Q: What does HSE06+D3(BJ) give for HfVS2Se2 in Pm (remark: doubtful: the cells may be in different spin or electronic states, so their differences needn't come from the stated change)?
A: The D(E) averaged from about 0.2 eV below to about 0.2 eV above E_F is 0.226 states/eV per atom, the near-E_F spin polarization is 56.18 % and the largest single-site spin moment (m_max) is 1.536 Bohr magnetons.

Task: estimate the HSEsol result for CaCdPd(100) in Pnma (film 10.8 angstroms in thickness).
Answer: D(E) averaged from about 0.2 eV below to about 0.2 eV above E_F 0.420 states/eV per atom

Task: estimate the EV93 result for a (100) film of Pd4Au4Bi (about 9 Å thick (on the ordered crystal's own axes)).
Answer: D(E) averaged from about 0.2 eV below to about 0.2 eV above E_F 0.500 states/eV per atom

Q: What does r²SCAN give for Ge3RhSr in I4mm?
A: The D(E) averaged from about 0.2 eV below to about 0.2 eV above E_F is 0.341 states/eV per atom.